First-principles data

crystal	space group	method	remark	heat of formation [eV atom⁻¹]	measured
MoTi2C2Si	P-6m2	LAK	doubtful: it includes the strain energy of another functional's geometry	-0.63	-
monoclinic AlGaIn₂P₂As₂	Cm	PBE	-	-0.32	-
monoclinic TiZr₂Pb₃O₉	Pm	TPSS	-	-2.49	-
tetragonal TiSnPb₂O₆	P4/mmm	MACE-MPA-0 (machine-learned potential)	-	-1.96	-
monoclinic TaNb₂TiO₈	Pm	PBE	-	-2.68	-
monoclinic CO₂	C2/c	SevenNet-0 (machine-learned potential)	-	-0.81	-
trigonal Al₂CuAg	P3̄m1	PET-OMAD-S (machine-learned potential)	-	0.01	-
orthorhombic Al₄NbTi	Amm2	PBEsol+SOC	doubtful: it includes the strain energy of another functional's geometry	-0.34	-
AsTaCl8	P2	r2SCAN	doubtful: it includes the strain energy of another functional's geometry	-1.27	-
Ba2ZrTiSe6	Pmm2	LDA	doubtful: it includes the strain energy of another functional's geometry	-1.61	-
cubic Zr₂NdNaO₆	Fm3̄m	MACE-MPA-0 (machine-learned potential)	-	-3.08	-
monoclinic Cd₂SSe	Cm	PBEsol	-	-0.58	-
hexagonal SnFe₂Ge	P6̄m2	MACE-MPA-0 (machine-learned potential)	-	-0.01	-
tetragonal HfBaSb₂	I4/mmm	LDA	doubtful: it includes the strain energy of another functional's geometry	-0.65	-
trigonal In₄Se₃S	P3m1	r2SCAN+D4	-	-0.69	-
rhombohedral SnAlZr₃Hf₃	R3̄	LDA	doubtful: it includes the strain energy of another functional's geometry	-0.27	-
monoclinic Nb₂ScLaO₈	C2	PBEsol	doubtful: it includes the strain energy of another functional's geometry	-3.11	-
rhombohedral Ge₂SSe	R3̄m	PBEsol	-	-0.25	-
ReWS4	P-6m2	PBE	doubtful: it includes the strain energy of another functional's geometry	-0.59	-
NbSn2S3Se3	P3m1	PBE+D3(BJ)	-	-0.59	-
h-BN-type MgO	-	LDA	-	-2.98	MgO (periclase, Fm-3m): formation enthalpy -601.7 kJ/mol (298 K, coarse crystals)
hexagonal ZnCdSe₂	P6₃mc	WC	doubtful: it includes the strain energy of another functional's geometry	-0.59	-
ZnHgS2	P-4m2	PBEsol	-	-0.48	-
hexagonal VTaN₂	P6̄m2	PET-OMat-S (machine-learned potential)	-	-1.16	-
monoclinic Rb₂Ge₂Br₃I₃	Cm	PBEsol	-	-1.10	-
cubic BiFeSrSnO₆	F4̄3m	PBEsol	not the ground state	-1.47	-
CsHgMoS4	F-43m	PET-OMat-S (machine-learned potential)	-	-0.38	-
orthorhombic K₂GeAs₂	Ibam	PBEsol	doubtful: it includes the strain energy of another functional's geometry	-0.38	-
cubic Nb₃Mg	Pm3̄n	PBEsol	-	0.28	-
orthorhombic TiWO₄	Imm2	r2SCAN+D3(BJ)-ATM	doubtful: it includes the strain energy of another functional's geometry	-2.44	-
K3P	P63/mmc	MS2	doubtful: it includes the strain energy of another functional's geometry	-0.26	-
rhombohedral Hg₆Pb₂SeSTe₆	R3m	LDA	doubtful: it includes the strain energy of another functional's geometry	-0.12	-